DFT results

Within HSE06 on r2SCAN geometries, an O atom (bonded to 1 Ga and 2 Zn at 1.80 to 1.95 Å) in amorphous InGaZnO4 (defect-free, quenched sample 2) (remark: such values missed their lab check; a learned potential made the glass) is found to have a quadrupole coupling C_Q of ¹⁷O of 5.17 MHz.